formula	case	functional	remark	ΔE_diss(0 K) [eV]
gas-phase dissociation AlMe(NH3) → AlMe + NH3	-	r2SCAN-D4//ωB97X-D3(BJ)	not checked against measurements	0.48
reaction SiCl2BrI(g) → SiCl2I(g) + Br(g)	-	B2GP-PLYP-D3(BJ)//ωB97X-D3(BJ)	not checked against measurements	3.74
gas-phase dissociation ZnMe(CH2SiMe3) → ZnMe + CH2SiMe3	-	B2GP-PLYP-D3(BJ)//ωB97X-D3(BJ)	not checked against measurements	3.16
reaction NH2OH(g) → H2NO(g) + H(g)	parent molecule: hydroxylamine	B2GP-PLYP-D3(BJ)//ωB97X-D3(BJ)	not checked against measurements	3.09